Calculated properties

an orthorhombic (Pca2_1) Hf0.5Zr0.5O2(001) ferroelectric capacitor with W(110) electrodes at zero bias (8 cation planes thick, ordered alloy, bcc W strained to fit the film, abrupt single-domain model, polarization counted from cubic fluorite, with 1/6 O removed for each outermost cation at its top interface) was studied in LDA on r²SCAN+rVV10 geometries (remark: not checked against measurements), where its interface-averaged electron Schottky barrier in the up-polarized state minus that in the down-polarized state equals -0.05 eV and its energy difference between polarization states (up minus down) equals 0.09 J m⁻².